ScCO3(OH) (C2/m) by r2SCAN+D4 -> volume 12.3 Å³ per atom
TiPtTl2Se4 (I4/mcm) by r2SCAN+rVV10 -> volume 25.7 Å³ per atom